Computed values

We ran DFT-r2SCAN on V₄RuIr₅ [P4/mmm] and found that its states at Fermi level with spin-orbit coupling is 1.01 per eV per atom and its cohesive energy with spin-orbit coupling is 6.11 eV/atom.

When CoHf₃S₆ [R3̄] is calculated with DFT-r2SCAN, the states at Fermi level with spin-orbit coupling is 0.31 per eV per atom and the cohesive energy with spin-orbit coupling is 5.59 eV/atom.

We ran DFT-r2SCAN on Ca₂RuAuN [P4/mmm] and found that its states at Fermi level with spin-orbit coupling is 0.39 per eV per atom.

We ran DFT-r2SCAN on Ag₈Au₄Bi [Pmm2] and found that its states at Fermi level with spin-orbit coupling is 0.28 per eV per atom.

We ran r2SCAN+rVV10 on Ba₂GaTe₄ [P2₁/m] and found that its states at Fermi level with spin-orbit coupling is 0.07 per eV per atom.

We ran DFT-r2SCAN on YbCrMnP₂ [I4̄m2] and found that its states at Fermi level with spin-orbit coupling is 0.84 per eV per atom.

When Ti₄Ga₅Sn [P4/m] is calculated with DFT-r2SCAN, the states at Fermi level with spin-orbit coupling is 0.38 per eV per atom.

We ran DFT-r2SCAN on La₂YPd₄Sn₃ [P4̄m2] and found that its states at Fermi level with spin-orbit coupling is 0.73 per eV per atom.

When SrCaPd₄Sn₂ [P6̄m2] is calculated with DFT-r2SCAN, the states at Fermi level with spin-orbit coupling is 0.50 per eV per atom.

When YRhPt₂ [P4/mmm] is calculated with DFT-r2SCAN, the states at Fermi level with spin-orbit coupling is 0.91 per eV per atom and the cohesive energy with spin-orbit coupling is 5.77 eV/atom.

We ran DFT-r2SCAN on Ti₃Ir₂Ga₃ [P6̄2m] and found that its states at Fermi level with spin-orbit coupling is 0.24 per eV per atom.

We ran DFT-r2SCAN on Ca₂RhPd₃Sb₄ [P4̄m2] and found that its states at Fermi level with spin-orbit coupling is 0.54 per eV per atom.